Calculated properties

[DFT-PBEsol] FeSb₂ (I4/mcm, #140), uniaxially strained by +0.5% along [001]: density of electronic states g(E) within roughly 0.2 eV on either side of the Fermi level = 0.838 states/eV per atom, largest local magnetic moment (spin contribution) = 1.479 μB, E_strained − E_unstrained = 0.244 meV/atom, uniaxial stress (+ tensile, − compressive) = 0.785 GPa
[DFT-PBE] Zr3NbTi4Si8 (Pmm2), -1.6% biaxial strain in the (001) plane: volume = 16.0 Å³/atom
[revTPSS] Fe₂PBr (R-3m, #166), at a pressure of 9 GPa: avg. Fermi velocity vF = 2.101 10⁵ m/s, largest local magnetic moment (spin contribution) = 0.984 μB
[DFT-PBE] ordered Ta₀.₄Nb₀.₆N (P-6m2, #187): volume = 10.9 Å³/atom
[DFT-PBE] ZrMnO₃ (R-3, #148): volume = 12.4 Å³/atom
[HSE06@PBE] beta-Si3N4 (P63/m), -2% biaxial strain in the (0001) plane: calculated band gap Eg = 5.40 eV [measured: unstrained Si3N4 (amorphous): band gap 5.0 eV (approximate value)]
[HSE06@PBE] ordered Si₀.₅Ge₀.₅ (Cm, #8), +0.75% [001]/[010] shear strain: calculated lowest direct band-gap energy E_dir = 1.058 eV
[HSE06@PBE] Sn₂ZrBa₃O₉ (P4/mmm, #123), at a pressure of 8 GPa: calculated band gap Eg = 3.74 eV
[HSE06@PBE] Pb₂PTaO₆ (Amm2, #38): calculated band gap Eg = 2.16 eV
[DFT-r2SCAN] α-quartz SiO2 (P3221), +2.4% biaxial strain in the (0001) plane, other dimensions held (remark: doubtful): hole effective mass mh* harmonically averaged over directions = 3.413 mₑ
[PW91] InLiCs₂Cl₄ (P4mm, #99), with the lattice vectors of Cs₂LiAgCl₄: effective mass of electrons = 0.54 mₑ
[DFT-r2SCAN] Co₃ZrB₂ (P6/mmm, #191), uniaxial [11-20] strain of +2%, laterally clamped: density of electronic states g(E) within roughly 0.2 eV on either side of the Fermi level = 0.508 states/eV per atom, E_strained − E_unstrained = 5.659 meV/atom, uniaxial stress (+ tensile, − compressive) = 8.711 GPa
[DFT (LDA)] InGaSe2 (R3m): formation energy per atom = -0.51 eV per atom
[MACE-MPA-0 (machine-learned potential)] FeCoPdNi (Pmmm) (remark: without LO-TO splitting): highest phonon wavenumber at q = 0 (without LO–TO splitting) = 235 cm-1
[PBEsol+D3] Ga2TeSe (R3m), -0.75% biaxial strain in the (0001) plane: volume = 26.6 Å³/atom
[PET-OMAD-S+D3(BJ) (machine-learned potential)] In2GaN2As (Imm2): incompressibility = 110 GPa
[DFT-PBEsol] Pb₃Sn₂Si₃ (Cm, #8): density of electronic states g(E) within roughly 0.2 eV on either side of the Fermi level = 0.251 states/eV per atom
[DFT-r2SCAN] L12 Pt₃Ti, +1.2% (001) biaxial strain (remark: without LO-TO splitting): highest phonon wavenumber at q = 0 (without LO–TO splitting) = 171 cm-1
[rVV10] SbNiS3 (C2/m), at 1.5 GPa: volume = 19.8 Å³/atom
[DFT (LDA)] GeZnTe₂ (R-3m, #166): volume = 23.7 Å³/atom
[DFT-r2SCAN] K2TeCl6 (P21/c): mean distance d_avg of the 6 nearest atoms from the Te site = 2.555 angstrom
[DFT-PBEsol] AlInSc₂N₄ (Pmmm, #47), +0.75% (001) biaxial strain: calculated lowest direct band-gap energy E_dir = 0.809 eV
[DFT-r2SCAN] GaSbPAs (R3m, #160): formation energy per atom = -0.05 eV per atom
[DFT-PBEsol] ordered RuGe₀.₅Si₀.₅ (Pmc2₁, #26): volume = 13.9 Å³/atom